Simulation summary

AgPS [Pnma] | DFT-r2SCAN | m_e*: 0.45 m_e
Zr₄ZnSn [P4/mcc, no. 124] | DFT-r2SCAN | σ_abs/V for a small spherical nanoparticle in water at λ = 400–700 nm: 17 μm²/μm³ | σ_abs/V for a small spherical nanoparticle in water at λ = 700–1350 nm: 6.2 μm²/μm³
Ho₄CoCd [F4̄3m, no. 216] | DFT-r2SCAN | unscreened intraband plasma energy: 1.71 eV | lowest volume plasmon energy E_p: 12.41 eV | plasmonic figure of merit −ε′/ε″ at 633 nm: 0.01 | solar absorptance at zero transmittance: 41 % | visible light transmittance of a 10 nm film: 22 % | mean imaginary part of the interband dielectric function from 800 to 2500 nm: 40
Li₃Mg₂NbO₆ [Fddd, no. 70] | DFT-r2SCAN | minimum niobium–oxygen bond distance d_min: 2.00 Å | minimum lithium–oxygen bond distance d_min: 2.04 Å | minimum magnesium–oxygen bond distance d_min: 2.08 Å
Tb₃WB₇ [Cmcm, no. 63] | DFT-r2SCAN | σ_abs/V for a small spherical nanoparticle in water at λ = 400–700 nm: 13 μm²/μm³ | σ_abs/V for a small spherical nanoparticle in water at λ = 700–1350 nm: 6.3 μm²/μm³
SrMg₂RuGa [P4/mmm, no. 123] | DFT-r2SCAN | average volume of strontium atoms by Bader partitioning: 22.4 Å^3 | average volume of magnesium atoms by Bader partitioning: 10.9 Å^3 | average volume of ruthenium atoms by Bader partitioning: 49.1 Å^3 | average volume of gallium atoms by Bader partitioning: 27.5 Å^3
V₂Rh₅Pt [Amm2, no. 38] | DFT-r2SCAN (remark: metallic, and in good metals electrons carry most of the heat) | K/G: 2.10 | longitudinal wave speed c_L: 6.07 km s⁻¹ | v_t: 3.28 km s⁻¹ | Debye-averaged speed of sound: 3.66 km s⁻¹ | θ_Debye: 456 K | lower limit of lattice thermal conductivity: 1.2 W/m·K
Pd₂SnSb [Pmma, no. 51] | DFT-r2SCAN | σ_abs/V for a small spherical nanoparticle in water at λ = 400–700 nm: 21 μm²/μm³ | σ_abs/V for a small spherical nanoparticle in water at λ = 700–1350 nm: 4.6 μm²/μm³